Calculations on Al substituting for Ga (16-fold site) in Y7Ga3N2 (P2/m) (1 in 6) with PBEsol yield an average DOS within approximately ±0.4 eV of the Fermi level of 0.486 states/eV per atom.
Calculations on an atomically thin sheet of InSb2Se (R3m, No. 160) (1 layer) with LDA (remark: doubtful: it includes the strain energy of another functional's geometry) yield a formation energy from the elements of -0.07 eV atom⁻¹.
With HSE06, we obtain for ScHfRhCo (F-43m) an average DOS within approximately ±0.4 eV of the Fermi level of 0.311 states/eV per atom, a spin polarization near EF of 59.16 % and a maximum local spin moment of 1.712 μB.
With PBEsol, we obtain for a Pt dopant on a Pd site (next to 3 Ga, 4 Pd, 3 Sc and 1 Zr) in ScZrPd4Ga2 (P-6m2, No. 187) (1 in 16) a substitutional energy of -0.45 eV.
Calculations on a Ge dopant on a Sb site (site 3 of 3) in ordered Ga0.8Al0.2Sb (F222, No. 22) (1 in 15) with HSE06 yield an average DOS within approximately ±0.4 eV of the Fermi level of 0.343 states/eV per atom.
Calculations on a film, in (100) orientation, of CdCoOS (about 11 Å thick (on the ordered crystal's own axes)) with PBEsol yield a net magnetic moment μ of 0.52 μB/atom.
With SevenNet-l3i5 (machine-learned potential), we obtain for a F dopant on a C site (next to 6 Zr) in ordered Hf0.5Zr1.5AlC (P3m1, No. 156) (1 in 8) a substitutional energy of -2.19 eV.
With LDA, we obtain for the (11-20) surface of Ni2AgCuIn2 (P3m1) (8.7 Å film) an average DOS within approximately ±0.2 eV of the Fermi level of 0.565 states/eV per atom.
With HSE06+D3(BJ), we obtain for a Se dopant on an O site in AsOF (P21, No. 4) (8.33% Se) a theoretical widest DOS gap near the Fermi level EF of 4.638 eV and a theoretical electronic gap between occupied and empty levels of 4.638 eV.
With HISS, we obtain for K2LiScCl6 (I4/m, No. 87) (remark: doubtful) an effective mass of electrons of 2.82 m0.
With r²SCAN-L, we obtain for Al substituting for Sn in L12 Pt3Sn (Pm-3m) (1 in 8) an average DOS within approximately ±0.4 eV of the Fermi level of 0.375 states/eV per atom.
With SG4, we obtain for an atomically thin sheet of ScOCl (Pmmn, No. 59) (3 layers) an ionization potential of 8.14 eV.
Calculations on MoNi9Al2 (P4/mmm, No. 123) with MVS yield an average DOS within approximately ±0.4 eV of the Fermi level of 0.630 states/eV per atom.
With MS1, we obtain for WMn4Ru (F-43m, No. 216) (remark: doubtful: the average over energy may be far from the value at the Fermi level itself, and can even change the other way) an average DOS within approximately ±0.4 eV of the Fermi level of 1.089 states/eV per atom.
Calculations on MgAlGaS2Se2 (P1, No. 1) with HSE06 yield an orientationally averaged effective hole mass (harmonic average) of 1.264 m0 and a ΔH_mix relative to MgGa2S2Se2 (P1) and MgAl2S2Se2 (P1) of 0.585 meV/atom.
With r2SCAN, we obtain for the (110) face of Ta2MoMn (P4/mmm, No. 123) (6.6 Å film) a mean NN distance of 2.705 Å, a height difference between the highest and lowest nuclei in the film of 4.469 Å and a minimum nearest-neighbour distance of 2.690 Å.
With r2SCAN, we obtain for a Ni dopant on a Pt site (site 2 of 4) in Ti2Pt9Pd (P4/mmm, No. 123) (1 in 18) an average DOS within approximately ±0.4 eV of the Fermi level of 0.740 states/eV per atom.
With HSE12s, we obtain for the (010) face of CrMnSb2O8 (Cmmm, No. 65) (9.9 Å film) (remark: not the ground state) a theoretical bandgap of 3.02 eV.
With LDA, we obtain for a Ru dopant on a Pt site in 1T-PtS2 (1 in 9) (remark: doubtful) a M_tot per cell of 0.168 μB and a maximum local spin moment of 0.070 μB.
With PET-MAD-S 1.6+D3(BJ) (machine-learned potential), we obtain for Fr4HfTe4 (I-42m, No. 121) (remark: without LO-TO splitting) a maximum zone-center phonon frequency (no LO-TO splitting) of 187 cm⁻¹.
Calculations on the (001) face of AlSiP3 (Pnma, No. 62) (6.1 Å film) with LDA (remark: doubtful: it includes the strain energy of another functional's geometry) yield a surface formation energy of 0.58 J/m2.
With N12, we obtain for an atomically thin sheet of ordered PtS0.5Se0.75Te0.75 (Cm, No. 8) (1 layer) (remark: doubtful) an ionization potential of 3.97 eV.
With PBEsol, we obtain for the (110) face of CoFe (Pm-3m, No. 221) (9.9 Å film) an electron work function of 4.97 eV.
Calculations on LiMgBN2 (I-4m2) with HSEsol yield a theoretical widest DOS gap near the Fermi level EF of 3.699 eV and a theoretical electronic gap between occupied and empty levels of 3.699 eV.
Calculations on Hf5Zr2N7 (I4/mmm, No. 139) with r2SCAN yield an average DOS within approximately ±0.4 eV of the Fermi level of 0.298 states/eV per atom.
Calculations on ordered Ta0.5Nb0.5Ni4Al (P-4m2, No. 115) with HSE06 yield an average DOS within approximately ±0.4 eV of the Fermi level of 0.595 states/eV per atom and a ΔH_mix relative to NbNi4Al (F-43m) and TaNi4Al (F-43m) of -0.595 meV/atom.
With GW (G0W0@r²SCAN), we obtain for an O dopant on a N site (site 2 of 3) in Mg3CrN4 (Pmn21, No. 31) (1 in 16) a theoretical electronic gap between occupied and empty levels of 1.471 eV.
With r2SCAN, we obtain for Mn substituting for Ag (site 1 of 2) in BeAg2SiSe4 (I-4) (10% Mn) a lattice constant a of 5.876 Å, a cell length c of 10.33 Å, an average distance from the impurity site to the 4 nearest atoms of 2.528 Å and a volume change per atom of -0.191 %.
Calculations on a (100) film of TlInSe (about 11 Å thick (on the ordered crystal's own axes), with K for the outermost Tl) with HSE06 yield a theoretical lowest direct bandgap of 0.671 eV.
With PBEsol, we obtain for the (100) face of Ta2Mo (C2/m, No. 12) (12.0 Å film) an electron work function of 4.02 eV.
With HSE06, we obtain for the (10-10) face of FrRb2Br3 (P-3m1, No. 164) (17.1 Å film) a CBM depth below vacuum of 1.62 eV.
Calculations on the (10-10) surface of Sr2Mg6Sn3 (P-62m) (7.5 Å film) with r2SCAN yield a surface formation energy of 0.65 J/m2.